Computed values

## RuNi₃Al₄ in P4/mmm, (110)-oriented surface, 8.3 Å thick layer
N12 results
work function: 4.58 eV

## Ir₄Rh in I4/m, (110)-oriented surface, 4.3 Å thick layer
DFT-HSE06 results
work function: 5.20 eV

## Sc₄Rh₂CoPd in R3̄m, (101̄0)-oriented surface, 3.9 Å thick layer
DFT-r2SCAN results
work function: 2.99 eV

## La₃B₂N₄ in Immm, (100)-oriented surface, 3.6 Å thick layer
DFT-r2SCAN results
work function: 2.60 eV

## Th₂NBiO in I4̄m2, (100)-oriented surface, 8.1 Å thick layer
DFT-HSE06 results
remark: doubtful
work function: 3.10 eV

## Au3Ag6In2, (001) film, about 10 Å thick (on the ordered crystal's own axes), with Co for the outermost Ag
DFT-PBEsol results
work function: 4.35 eV

## ThC, (001) film, ~8 Å thick, outermost Th replaced by Nb
DFT-HSE06 results
work function: 4.36 eV

## Nb₃VTe₈, Sb dopant on a Te site (next to 2 Nb and 1 V) in a sheet, doped with 12.5% antimony
DFT-r2SCAN results
remark: not the ground state; doubtful
work function: 4.85 eV

## Co₃Pd, (0001) film, ~8 Å thick
DFT-PBEsol results
work function: 5.12 eV

## Sc6IrSb2 in P-62m, (10-10) surface, 19.8 Å film
DFT-r2SCAN results
work function: 3.24 eV

## Ru2Co3Ni2 in R3m, (11-20) surface, 5.1 Å film
DFT-PBEsol results
work function: 4.56 eV

## FeIrPt₆ in I4/mmm, (100)-oriented surface, 3.9 Å thick layer
PBEsol+SOC results
work function: 5.58 eV

## RhPt2, (001) film, about 12 Å thick
MGGAC results
work function: 5.48 eV

## CrRh₃ in I4/mmm, (100)-oriented surface, 7.5 Å thick layer
DFT-PBEsol results
work function: 4.96 eV

## SrAu₂Zn₂ in I4/mmm, (100)-oriented surface, 6.3 Å thick layer
DFT-HSE06 results
work function: 3.60 eV

## Zr₃CoSi₂ in Pnma, (001)-oriented surface, 10.3 Å thick layer
DFT-r2SCAN results
work function: 4.03 eV